Calculated properties

Nb2CN (space group P3m1), neutral Nb vacancy (site 2 of 4), 32-atom cell, from the pure elements by DFT (PBEsol) -> ΔEf 3.27 eV
Cd6S4SeTe (space group P3m1, no. 156), neutral vacancy on the Cd sublattice (site 1 of 6), 36-atom cell, from the pure elements by DFT-LDA (remark: doubtful: it includes the strain energy of another functional's geometry) -> ΔEf 3.88 eV
Fe2NiGa (space group F-43m), neutral Fe-on-Ga antisite, 32-atom cell, from the pure elements by OFR2 (remark: doubtful: it includes the strain energy of another functional's geometry) -> ΔEf 0.82 eV
P2S7 (space group P-1, no. 2), neutral vacancy on the P sublattice (site 1 of 2), 36-atom cell, P-rich by PET-OMat-S+D3(BJ) (machine-learned potential) -> ΔEf 1.75 eV
La4Sn2O (space group P21/m, no. 11), neutral vacancy on the O sublattice, 28-atom cell, from the pure elements by SevenNet-0 (machine-learned potential) -> ΔEf 6.09 eV
MoIn2SbO8 (space group Cmmm, no. 65), neutral vacancy on the O sublattice (next to 1 In, 1 Mo and 1 Sb), 24-atom cell, from the pure elements by optPBE-vdW (remark: not the ground state; doubtful: it includes the strain energy of another functional's geometry) -> ΔEf 3.61 eV
Ti3S4Se2 (space group P3m1, no. 156), neutral vacancy on the S sublattice (site 4 of 4), 36-atom cell, from the pure elements by DFT-LDA (remark: doubtful: it includes the strain energy of another functional's geometry) -> ΔEf 2.76 eV
MgAl4O7 (space group C2/c, no. 15), neutral Al self-interstitial, 48-atom cell, from the pure elements by TM (remark: doubtful: it includes the strain energy of another functional's geometry) -> ΔEf 4.35 eV
ZrCoSi3 (space group Cmmm, no. 65), neutral vacancy on the Co sublattice, 50-atom cell, from the pure elements by DFT (PBEsol) -> ΔEf 1.63 eV
V2Co2Zn (space group P4/mbm, no. 127), neutral vacancy on the Co sublattice, 30-atom cell, from the pure elements by DFT (PBEsol) -> ΔEf 1.51 eV
In5GaP5As (space group Pmm2, no. 25), neutral vacancy on the P sublattice (site 4 of 5), 24-atom cell, from the pure elements by DFT (PBEsol) (remark: doubtful) -> ΔEf 2.53 eV
InGa5Al2N8 (space group C222, no. 21), neutral H in an interstitial position, 32-atom cell, from the pure elements by DFT-LDA (remark: doubtful: it includes the strain energy of another functional's geometry) -> ΔEf 2.30 eV
RhPd2In4 (space group I4/mmm, no. 139), neutral vacancy on the In sublattice, 28-atom cell, from the pure elements by r²SCAN+SOC (remark: doubtful: it includes the strain energy of another functional's geometry) -> ΔEf 1.22 eV
Nb4Sn3 (space group I4/mmm, no. 139), neutral vacancy on the Nb sublattice (10-fold site), 35-atom cell, Nb-rich by HSE06 hybrid DFT (remark: doubtful: it includes the strain energy of another functional's geometry) -> ΔEf 2.23 eV
Au6Ag5Cu (space group Immm, no. 71), neutral antisite Cu on the Ag sublattice (site 1 of 3), 36-atom cell, from the pure elements by DFT (PBEsol) -> ΔEf 0.21 eV
Pt5S4Se5Te (space group P3m1, no. 156), neutral vacancy on the Pt sublattice (site 2 of 5), 45-atom cell, from the pure elements by HSE06+D3(BJ) (remark: doubtful: it includes the strain energy of another functional's geometry) -> ΔEf 4.64 eV